Simulation summary

Compound & System & Theory & Remark & Isotropic ⁷³Ge hyperfine coupling a [MHz] & Axial ⁷³Ge hyperfine coupling b (A∥ = a + 2b) [MHz] \\
\hline
diamond-cubic germanium & Si$_{\mathrm{Ge}}$–S$_{\mathrm{Ge}}$, at the measured lattice, charge +1, spin 1/2, about Cs symmetry, nucleus: Ge with 4 Ge at 2.42 to 2.44 Å, 2.42 Å from the atom with the most spin & PBEsol on HSE06 geometries & the isotropic part lacks core polarization & 2.36 & -0.87 \\